First-principles data

DFT (r2SCAN) run on Zr_Ru in a-Ru50Ta50, site average (remark: not checked against measurements; a learned potential made the glass; some hops differ from the host atom's; only 1 site gave a value; sites were chosen for an easy hop of the host's atom) finished: binding energy with an adjacent ruthenium vacancy, positive when binding is favorable = 0.16 eV
RPBE on r2SCAN geometries run on Ge_Ru in a-Ru70Ta30, site average (remark: not checked against measurements; a learned potential made the glass; sites were chosen for an easy hop of the host's atom) finished: binding energy with an adjacent ruthenium vacancy, positive when binding is favorable = 0.29 eV, E_m (hop into adjacent Ru vacancy) = 0.17 eV